1. rutile tin dioxide, chromium atom occupying a tin lattice site, charge +2, spin 1, about C2v symmetry, nucleus: Cr with 6 O at 1.67 to 2.26 Å, part of the defect and with the most spin: r2SCAN on HSE06 geometries (remark: not checked against measurements) quadrupole coupling eQVzz/h of ⁵³Cr -39.0 MHz